HSE06 gives Sr$_{2}$CdP$_{2}$ in Cmc2$_{1}$ a calculated E$_{g}$ of 1.66 eV.

AMSET without the carriers' screening of phonons (r²SCAN's bands fitted to HSE06's, with spin-orbit coupling) predicts that Cu$_{2}$InAlS$_{4}$ in I$\bar{4}$ has a POP share of the total electron scattering rate at 900 K (pure crystal) of 93 %, an n-type power factor anisotropy at 900 K (AMSET, best-axis peak over worst-axis value at the same doping) of 1.2, an AMSET power factor at 900 K and optimal electron doping along the most favourable axis of 6.7 μW/(cm K²), a σ (AMSET, n$_{e}$ = 10¹⁹ cm⁻³, T = 900 K) of 78 S/cm and an AMSET-calculated mobility at 900 K for an electron concentration of 10¹⁹ cm⁻³ of 49 cm² V⁻¹ s⁻¹.

r²SCAN predicts that PbSi3O8 in P3221 has an interband spacing to the next-higher band at the electron band edge of 0.55 eV, a minimum splitting between the top two valence bands near the VBM of 0.01 eV, a hole effective mass in the lightest direction of 2.62 m₀, a hole effective mass in the heaviest direction of 34.97 m₀, a magnitude of the exchange splitting of the valence band edge of 0.00 eV and a VB1–VB2 splitting at the VBM of 0.05 eV.

r²SCAN+rVV10, for the best-conducting or the mean polarisation predicts that CuSn$_{2}$Sb$_{3}$ in P3m1 has a lowest plasmon energy ħω_p (highest-conductivity or averaged polarization) of 14.49 eV.

HSE06 gives monoclinic strontium orthosilicate (temperature: 300) a c-axis lattice thermal conductivity at room temperature from the Boltzmann transport equation with HSE06 of 1.47 W m-1 K-1.

r²SCAN gives potassium trisulfide (K$_{2}$S$_{3}$) in Cmc2$_{1}$ a bulk modulus B of 19 GPa.

r²SCAN gives P$_{4}$Se$_{5}$ in P2$_{1}$ an electronic contribution to the dielectric constant from r2SCAN of 6.31.

isotropic Eliashberg theory in r²SCAN gives Zr4N3 in C2/m a superconducting transition temperature from isotropic Eliashberg theory of 1.2 K.

r²SCAN+rVV10 predicts that the (21$\bar{3}$4) surface of PbSnTeSe in R3m has a specific surface energy of 0.40 J m-2.

r²SCAN gives barium zinc tantalate (Ba$_{3}$ZnTa$_{2}$O$_{9}$) in P$\bar{3}$m1 a mass density of 7.91 g/cm3, an energy above the lowest-energy combination of other phases of -46 meV per atom and a crystal binding energy relative to isolated atoms of 6.35 eV per atom. When it is measured, the density is 7.944 g/cm³ (hexagonal perovskite, ceramic, X-ray density).

r²SCAN gives LaAuSb2 in P4/nmm a bulk modulus B of 70 GPa.

r²SCAN, with independent particles gives Y2Fe2Ni15 in R-3m an extinction coefficient k of the film at 193 nm of 1.92 and a film RI at 193 nm of 1.03.